DFT results

We ran EAM (force field) on AlPd6Co in #123 (remark: not the ground state) and found that its Hill shear modulus is 50.21 GPa, its Young's modulus (Voigt–Reuss–Hill average) is 137.2 GPa, its c11 is 214.1 GPa, its c12 is 152.2 GPa, its c13 is 150.8 GPa and its c33 is 205.7 GPa. We ran r²SCAN+D3(BJ) on C4H6N2Te2Ge in #59 (at 2 GPa) and found that its minimum optical phonon frequency ω_min at the Γ point (imaginary modes negative) is 26.98 cm-1. We ran DFT (LDA) on OsCs3S4 in #139 (remark: doubtful: it includes the strain energy of another functional's geometry) and found that its ΔEf is -0.81 eV/atom. When CuNi2Sc3 in #164 (-2.4% biaxial strain in the (0001) plane) is calculated with DFT (LDA), the electronic density of states near the Fermi level (within about 0.4 eV) is 0.727 states/eV per atom.